Formula	Space group	Functional	Remark	Magnetic moment [μB per atom]
zinc molybdenum oxide ZnMoO$_4$	I-4, tetragonal	DFT (r2SCAN)	-	0.00
Th5CdAlAs3	Amm2	DFT (r2SCAN)	-	0.00
europium yttrium selenide Eu$_2$Y$_2$Se$_5$	P2$_1$/c, monoclinic	DFT (r2SCAN)	the magnetic order is undecided	1.56
Zn2CoF6	C2	r2SCAN+U	-	0.00
GeSiN$_2$S	P2$_1$/c, monoclinic	r2SCAN+rVV10	-	0.00
Bi3Os3O11	Pn-3	DFT (r2SCAN)	the magnetic order is undecided	0.04
SnF3	P21/m	r2SCAN+rVV10	-	0.00
V6AsP	Pm-3	DFT (r2SCAN)	-	0.00
Co-Pd-Zn compound Co$_2$Pd$_2$Zn$_3$	I4/mmm, tetragonal	DFT (r2SCAN)	-	0.52
aluminum oxide Al$_2$O$_3$	Cc, monoclinic	DFT (r2SCAN)	-	0.00
chromium niobium selenide CrNb$_4$Se$_8$	P6$_3$/mmc, hexagonal	r2SCAN+rVV10	-	0.00
scandium niobium oxide Sc$_2$NbO$_5$	Pmmn, orthorhombic	DFT (r2SCAN)	-	0.00
AgCo2O4	Cm	r2SCAN+U	-	0.00
chromium oxide Cr$_3$O$_8$	P4$_2$/mcm, tetragonal	r2SCAN+U	-	0.00
perovskite CdVO3	Pnma	r2SCAN+U	-	0.00
Cs$_2$Mn$_2$InAsF$_6$	C222$_1$, orthorhombic	r2SCANh	-	0.00
Th$_3$P$_2$N$_2$	R-3m, rhombohedral	DFT (r2SCAN)	-	0.00
Ra-Ag-Au compound RaAg$_2$Au$_4$	C2/m, monoclinic	DFT (r2SCAN)	-	0.00
Li6Mn2O5F3	Cc	hybrid DFT (HSE06)	-	0.00
Sr$_2$ZnSeO$_6$	P6$_3$/mmc, hexagonal	DFT (r2SCAN)	-	0.00
cesium copper bromide Cs$_3$Cu$_2$Br$_9$	R-3c, rhombohedral	DFT (r2SCAN)	-	0.00
B2S3	Cc	DFT (r2SCAN)	-	0.00
FeSc$_2$Ga$_2$O$_6$N	P6$_3$mc, hexagonal	r2SCAN+U	-	0.00
MnZrGeN$_3$	Pm, monoclinic	DFT (r2SCAN)	-	0.00